{"formula": "marcasite-type copper diselenide", "xc": "PBE", "electronic density of states near the Fermi level (within about 0.2 eV) [states/eV per atom]": 0.498, "isotropically averaged Drude plasma energy [eV]": 4.589, "product of resistivity and electron mean free path, averaged over directions [10⁻¹⁶ Ω m²]": 13.61, "observed": "CuSe2 (phase not stated): plasma energy 5.4 eV (approximate, free-carrier part with interband transitions removed, reflectivity Drude-oscillator fit)"}
{"formula": "Mg3La", "sg": "Fm-3m", "xc": "WC", "electronic density of states near the Fermi level (within about 0.2 eV) [states/eV per atom]": 0.518, "mean carrier speed at the Fermi energy [10⁵ m/s]": 5.395}
{"formula": "rhombohedral Ge2C3", "sg": "R-3m", "case": "pressure: 1.5 GPa", "xc": "LDA", "electronic density of states near the Fermi level (within about 0.2 eV) [states/eV per atom]": 0.165}
{"formula": "orthorhombic Al2NiAg", "sg": "Pmm2", "case": "pressure: 16 GPa", "xc": "LDA", "electronic density of states near the Fermi level (within about 0.2 eV) [states/eV per atom]": 0.359, "mean carrier speed at the Fermi energy [10⁵ m/s]": 6.730}
{"formula": "orthorhombic scandium monogermanide", "sg": "Cmcm", "xc": "r2SCAN", "electronic density of states near the Fermi level (within about 0.2 eV) [states/eV per atom]": 0.471, "mean carrier speed at the Fermi energy [10⁵ m/s]": 4.772}
{"formula": "orthorhombic Sn2Al2Ba3", "sg": "Immm", "xc": "r2SCAN", "electronic density of states near the Fermi level (within about 0.2 eV) [states/eV per atom]": 0.327}
{"formula": "Ti4CN3", "sg": "C2/m", "case": "+2.4% biaxial strain in the (001) plane, other dimensions held", "xc": "LDA", "electronic density of states near the Fermi level (within about 0.2 eV) [states/eV per atom]": 0.377}
{"formula": "orthorhombic Mo2W2Nb", "sg": "Fmm2", "xc": "PBE", "electronic density of states near the Fermi level (within about 0.2 eV) [states/eV per atom]": 0.491}
{"formula": "orthorhombic Hf2CN", "sg": "Pmmn", "case": "(100) in-plane biaxial strain of -2.4%", "xc": "optB88-vdW", "electronic density of states near the Fermi level (within about 0.2 eV) [states/eV per atom]": 0.199, "E_strain [meV atom⁻¹]": 27.03, "mean in-plane normal stress in the tension-positive convention [GPa]": -15.10}
{"formula": "orthorhombic In2B2P3As", "sg": "Pmm2", "case": "(100) in-plane biaxial strain of -0.75%", "xc": "PBEsol", "remark": "doubtful", "electronic density of states near the Fermi level (within about 0.2 eV) [states/eV per atom]": 0.061}
{"formula": "rhombohedral NbZrBSi", "sg": "R3m", "xc": "PBE", "electronic density of states near the Fermi level (within about 0.2 eV) [states/eV per atom]": 0.377, "mean carrier speed at the Fermi energy [10⁵ m/s]": 3.855}
{"formula": "211 MAX phase AlZr2C", "case": "pressure: 3 GPa", "xc": "PBE", "electronic density of states near the Fermi level (within about 0.2 eV) [states/eV per atom]": 0.347}